Compound; Space group; Case; Theory; Result
monoclinic GaAlSb₂; Cm; shear strain of +4.5% between the [100] and [010] directions; RPBE; calculated band-gap energy 0.44 eV
orthorhombic FeCo₃; Pmm2; biaxially strained by +1% in the (001) plane, cell otherwise fixed; CHGNet 0.3.0 (machine-learned potential); "E_strain 1.513 meV atom⁻¹; average in-plane stress (tensile positive) 2.103 GPa"